First-principles data

Calculations on Sr3La(CN2)2F5 (space group Cm, no. 8) with the Bethe-Salpeter equation for an X-ray absorption spectrum (on r2SCAN's bands) yield a BSE absorption cross-section at the first C K-edge peak of 12.2 Mb.
With the Bethe-Salpeter equation for an X-ray absorption spectrum (on r2SCAN's bands), we obtain for CsCOF3 (space group P21/c, no. 14) a BSE absorption cross-section at the first C K-edge peak of 21.5 Mb.
Calculations on bütschliite K2Ca(CO3)2 with the Bethe-Salpeter equation for an X-ray absorption spectrum (on r2SCAN's bands) yield a BSE absorption cross-section at the first C K-edge peak of 8.80 Mb.